First-principles data

Calculations on the homogeneous gas-phase protolytic reaction between ReF6 and HCl producing ReClF5 and HF with ωB97X-D3(BJ) yield a Re-F distance (reacting bond in the first reactant) of 1.82 Å, a Re-F Mayer bond order (reacting bond in the first reactant) of 1.07, a Hirshfeld charge on the Re in the first reactant of 0.92 e, a H-Cl distance (reacting bond in the second reactant) of 1.28 Å and a H-Cl Mayer bond order (reacting bond in the second reactant) of 0.99.